Calculated properties

Compound; Space group; Theory; ν of the strongest IR band [cm^-1]; Infrared intensity IIR of the strongest IR-active phonon [km/mol]; Total IR intensity [km/mol]; max. polar LO freq. [cm^-1]
InB5O10H2; C2, no. 5; DFT-r2SCAN; 2085; 4345; 25478; 2245
Sr4V4O11; Pm; r2SCAN+U and HSE06; 326; 2499; 27684; 788
Al2InF9; P321, no. 150; DFT-r2SCAN; 615; 1413; 3999; 759
CuGd3GeS7; P63, no. 173; r2SCAN and HSE06; 241; 1726; 4572; 440
Gd2Cl3; C2/m, no. 12; r2SCAN+rVV10 and HSE06; 192; 112; 719; 244
Mg3Al2Se6; R3; r2SCAN+rVV10 and r2SCAN; 330; 934; 3509; 393
Ca2FeAl2Si3O12(OH); P21/m; r2SCAN+U and HSE06; 929; 1783; 17680; 3547
BeZn3Se4; P-43m, no. 215; DFT-r2SCAN; 446; 1155; 2110; 469
Zr2MgAg2F14; C2/m, no. 12; r2SCAN and HSE06; 463; 1117; 8044; 677
AgInTe2; Pna21; r2SCAN+rVV10 and r2SCAN; 167; 82.6; 401; 182
Ti2O9P2; P-1, no. 2; DFT-r2SCAN; 929; 3844; 19066; 1229
Ba2GeSe4; P21/m, no. 11; r2SCAN+rVV10 and r2SCAN; 278; 244; 1153; 303
V4SiTe4S4; F-43m, no. 216; r2SCAN and PBEsol+U; 361; 428; 703; 412
BiYBa2O6; C2/m, no. 12; DFT-r2SCAN; 546; 1152; 8432; 654
skutterudite Co2Ge3S3; -; DFT-r2SCAN; 254; 388; 2710; 385
HfCu4Se4; I-42m, no. 121; DFT-r2SCAN; 265; 243; 483; 272